## BaZn6Si2 (space group P4/mmm), Ag substituting for Zn (12-fold site), 1 in 24
DFT (PBEsol) results
remark: doubtful
mean density of states in a window of roughly ±0.4 eV centred on EF: 0.243 states/eV per atom

## 211 MAX phase AlTi₂C, Sc_Ti center, 25% Sc doping
r2SCAN meta-GGA results
mean density of states in a window of roughly ±0.4 eV centred on EF: 0.453 states/eV per atom

## triclinic CoNa₄O₄ (space group P-1, No. 2), V_O⁰ center (site 3 of 4), cell size N_atoms = 36
DFT (PBEsol) results
remark: not the ground state
net spin magnetic moment per cell: 18 Bohr magnetons
largest on-site spin moment: 2.858 Bohr magnetons

## tetragonal BiIn₂Ca (space group P4/mmm, No. 123), In_Bi⁰ center, 32-atom simulation cell, with respect to the elemental phases
r2SCAN meta-GGA results
remark: doubtful
formation enthalpy: 0.3 eV

## Ag3AsO3 (space group R3c)
HSE06@PBE results
calculated VBM–CBM gap: 2.8 eV

## monoclinic ordered In₀.₄Al₀.₆P₀.₈Sb₀.₂ (010) (space group Cm, No. 8), 6.1 Å thick film
HSE06 hybrid DFT results
ionization potential: 5.8 eV

## tetragonal Cu₂YO₄ (space group I4₁/a, No. 88)
HSE06 hybrid DFT results
calculated VBM–CBM gap: 0.0 eV

## monoclinic Mo₂W₅Ta₅ (space group C2/m, No. 12), V_Ta⁰ center (next to 2 Mo, 2 Ta and 4 W), 36-atom simulation cell, with respect to the elemental phases
r2SCAN+D3(BJ)-ATM results
formation enthalpy: 4.3 eV

## MnFePtNi3 (space group P4mm), (110) surface, 5.6 Å film
DFT (PBEsol) results
mean density of states in a window of roughly ±0.2 eV centred on EF: 1.250 states/eV per atom
spin polarization near EF: -27.60 %
largest on-site spin moment: 3.800 Bohr magnetons

## GaAl3P4 (space group Amm2), neutral P vacancy (next to 4 Al), 32-atom cell
EV93 results
net spin magnetic moment per cell: 0.993 Bohr magnetons
largest on-site spin moment: 0.071 Bohr magnetons

## tetragonal InP (100) (space group P4₂/mnm, No. 136), 14.3 Å thick film
HSE12s results
remark: doubtful: it includes the strain energy of another functional's geometry
surface energy: 0.5 J m⁻²
experiment: InP (F-43m): surface energy 0.86 J/m² (single crystal, (110) face, indentation bend fracture)

## monoclinic BiAgSrSe₃ (010) (space group P2₁/m, No. 11), 8.4 Å thick film
HLE17 results
calculated direct band gap: 1.758 eV

## monoclinic TiTeSe₂ (space group Pm, No. 6)
SCAN+rVV10 results
remark: doubtful: it includes the strain energy of another functional's geometry
heat of formation: -0.8 eV atom⁻¹

## tetragonal Rh₅MoV₄ (space group P4/mmm, No. 123), Nb_V center (site 2 of 2), 12.5% Nb doping
r2SCAN+SOC results
mean density of states in a window of roughly ±0.4 eV centred on EF: 0.962 states/eV per atom

## orthorhombic NiCaSi₂ (001) (space group Cmcm, No. 63), 3.9 Å thick film
DFT-LDA results
mean density of states in a window of roughly ±0.2 eV centred on EF: 0.667 states/eV per atom

## orthorhombic IrSrSi₃ (space group Fmm2, No. 42)
rMS-RPBEl results
mean density of states in a window of roughly ±0.4 eV centred on EF: 0.370 states/eV per atom

## NiCu5Al4 (space group Cm), (010) surface, 4.1 Å film
WC results
remark: doubtful: it includes the strain energy of another functional's geometry
surface energy: 1.7 J m⁻²

## tetragonal ZnCoY₂ (space group P4/mmm, No. 123)
HSE06 hybrid DFT results
mean density of states in a window of roughly ±0.2 eV centred on EF: 0.430 states/eV per atom
spin polarization near EF: 15.68 %
largest on-site spin moment: 1.672 Bohr magnetons

## tetragonal Li₂O (001) (space group P4₂/mnm, No. 136), 13.8 Å thick film
DFT-LDA results
CBM depth below vacuum: 2.1 eV

## hexagonal Au₅Y₃ (10-10) (space group P-62m, No. 189), 12.6 Å thick film
r2SCAN+SOC results
E_vac − EF: 3.5 eV

## tetragonal Zn₂Ni₃Ti (space group P4/mmm, No. 123)
MACE-MPA-0 (machine-learned potential) results
C44: 86.66 GPa
Poisson's ratio (Voigt–Reuss–Hill average): 0.367
polycrystalline longitudinal sound velocity: 5.052 km/s
transverse wave speed cT in a polycrystalline solid: 2.313 km/s
elastic Debye temperature θD: 332.7 K

## orthorhombic Zr₂BN (001) (space group Cmcm, No. 63), 9.5 Å thick film
r2SCAN meta-GGA results
surface energy: 2.6 J m⁻²

## hexagonal SnNi₃
DFT-LDA results
mean density of states in a window of roughly ±0.4 eV centred on EF: 0.819 states/eV per atom

## orthorhombic Tl₅Nb₂S₄Cl₉ (space group Immm, No. 71), Cd_Tl center (6-fold site), 1 in every 10 substituted
DFT-LDA results
calculated widest gap in the density of states around EF: 1.322 eV
calculated gap between the highest occupied and lowest unoccupied levels: 0.000 eV

## YMg7C8N16 (space group P2/m), far pair
SevenNet-0 (machine-learned potential) results
remark: doubtful: the cell's symmetry or starting geometry may have kept it from a lower structure
E(pair) − E(isolated defects): 0.337 eV

## tetragonal Ni₂YLa₂B₂N₃ (100) (space group I4/mmm, No. 139), 3.6 Å thick film
vdW-DF2 results
remark: doubtful
mean density of states in a window of roughly ±0.2 eV centred on EF: 0.450 states/eV per atom

## tetragonal In₂CdGeN₄ (space group I-42m, No. 121)
r2SCAN meta-GGA results
C33: 178.3 GPa
C44: 96.23 GPa
Poisson's ratio (Voigt–Reuss–Hill average): 0.314
polycrystalline longitudinal sound velocity: 5.888 km/s
transverse wave speed cT in a polycrystalline solid: 3.064 km/s
elastic Debye temperature θD: 419.8 K

## Al₂InZn₂, (100)-oriented film, thickness: approx. 10 Å, indexing: ordered cell, substitution: Mg for outermost In
HISS results
E_vac − EF: 4.4 eV

## FeCo4Al5 (space group P4/mmm)
EAM (force field) results
bulk modulus B0: 126 GPa

## tetragonal SnAgBa (space group P4/nmm, No. 129), V_Ba⁰ center, cell size N_atoms = 24
DFT (PBEsol) results
mean density of states in a window of roughly ±0.4 eV centred on EF: 0.672 states/eV per atom

## hexagonal CuCo₅ (11-20) (space group P-6m2, No. 187), 4.9 Å thick film
r2SCAN meta-GGA results
surface energy: 2.4 J m⁻²

## K4Ag2SbBi (space group Amm2)
DFT (PBEsol) results
volume per atom: 34 Å³ per atom